Task: estimate the DFT-r2SCAN result for Ba₃SiSe₅ in P6₃mc.
Answer: volume per atom 35.4 Å^3/atom

Q: What does r2SCAN+rVV10 give for InGaGe₂Te in I4̄m2?
A: The volume per atom is 27.8 Å^3/atom.